Simulation summary

HSE06@PBE predicts that NaCl-type CaSe has a computed smallest valence-to-conduction band gap at the same k-point of 4.122 eV. In the lab, CaSe (Fm-3m) shows a smallest direct gap of 4.9 eV (NaCl type, single crystal, 2 K, direct gap at X point). SCAN predicts that H2PbMoO6 in R-3 (on the lattice of H2SnMoO6) has a computed smallest valence-to-conduction band gap at the same k-point of 1.545 eV. DFT (r2SCAN) predicts that In2AlAsSb2 in Imm2 (P = 3 GPa) has a computed smallest valence-to-conduction band gap at the same k-point of 0.691 eV. PBE0@PBE predicts that NaSr3BiO6 in R-3c ([1-100] axis strained by +2.4%, remaining dimensions unchanged) has a computed smallest valence-to-conduction band gap at the same k-point of 4.100 eV. MS2 predicts that AlInGa2O6 in P-3m1 has a computed smallest valence-to-conduction band gap at the same k-point of 2.483 eV. DFT-PBE gives hexagonal diamond Si in P63/mmc a computed smallest valence-to-conduction band gap at the same k-point of 0.995 eV. Measurements on Si (phase not stated) find a smallest direct gap of 3.4 eV (4.2 K, at the Γ point). HSE03 predicts that ScGe2SbTe5 in P3m1 (+1.5% biaxial strain in the (0001) plane) has a computed smallest valence-to-conduction band gap at the same k-point of 0.565 eV. DFT (r2SCAN) gives YGa3O6 in R3 a computed smallest valence-to-conduction band gap at the same k-point of 3.482 eV.